{"compound": "L12 TiPd3", "space_group": "Pm-3m", "method": "MACE-MPA-0 (machine-learned potential)", "remark": "without LO-TO splitting", "highest Γ-point phonon frequency [cm^-1]": 215}
{"compound": "Ga3AlAs3Sb", "space_group": "R3m", "method": "PET-OMat-S+D3(BJ) (machine-learned potential)", "remark": "without LO-TO splitting", "highest Γ-point phonon frequency [cm^-1]": 343}
{"compound": "Sc2O", "space_group": "P-3m1, #164", "method": "GGA-PBEsol", "remark": "without LO-TO splitting", "highest Γ-point phonon frequency [cm^-1]": 423}
{"compound": "HfTaSe2Te2", "space_group": "P-3m1", "method": "r2SCAN+rVV10", "remark": "without LO-TO splitting", "highest Γ-point phonon frequency [cm^-1]": 232}
{"compound": "CaCdPH", "space_group": "R-3m, #166", "system": "at the lattice parameters of CaZnPH", "method": "GGA-PBEsol", "remark": "without LO-TO splitting", "highest Γ-point phonon frequency [cm^-1]": 1250}
{"compound": "B2NP", "space_group": "P-4m2, #115", "system": "under 2 GPa", "method": "r²SCAN", "remark": "without LO-TO splitting", "highest Γ-point phonon frequency [cm^-1]": 996}
{"compound": "Ba4CaTe5", "space_group": "I4/mmm, #139", "system": "(110)-plane biaxial strain: +0.8%", "method": "PET-OMat-S (machine-learned potential)", "remark": "without LO-TO splitting", "highest Γ-point phonon frequency [cm^-1]": 152}
{"compound": "CdHg2Zn2S5", "space_group": "Imm2, #44", "method": "r²SCAN", "remark": "without LO-TO splitting", "highest Γ-point phonon frequency [cm^-1]": 307}
{"compound": "NiAs-type ScTe", "method": "GGA-PBEsol", "remark": "without LO-TO splitting", "highest Γ-point phonon frequency [cm^-1]": 229}
{"compound": "NiCuAl2", "space_group": "P4/mmm, #123", "method": "r²SCAN", "remark": "without LO-TO splitting", "highest Γ-point phonon frequency [cm^-1]": 356}
{"compound": "CaBiPO6", "space_group": "P312, #149", "method": "GGA-PBEsol", "remark": "without LO-TO splitting", "highest Γ-point phonon frequency [cm^-1]": 699}
{"compound": "Cs2SCl4IBr", "space_group": "I4mm, #107", "method": "PET-MAD-S 1.6 (machine-learned potential)", "remark": "without LO-TO splitting", "highest Γ-point phonon frequency [cm^-1]": 334}
{"compound": "MgZn2As2", "space_group": "P-3m1, #164", "system": "at the lattice parameters of MgZn2P2", "method": "GGA-PBEsol", "remark": "without LO-TO splitting", "highest Γ-point phonon frequency [cm^-1]": 269}
{"compound": "MgYPt4", "space_group": "F-43m", "system": "on the lattice of MgYNi4", "method": "HSEsol", "remark": "without LO-TO splitting", "highest Γ-point phonon frequency [cm^-1]": 425}
{"compound": "Mo6Mn4CoPd", "space_group": "I4/mmm, #139", "method": "PET-OMat-S (machine-learned potential)", "remark": "without LO-TO splitting", "highest Γ-point phonon frequency [cm^-1]": 317}
{"compound": "isoferroplatinum (FePt3)", "method": "r²SCAN", "remark": "not the ground state; without LO-TO splitting", "highest Γ-point phonon frequency [cm^-1]": 187}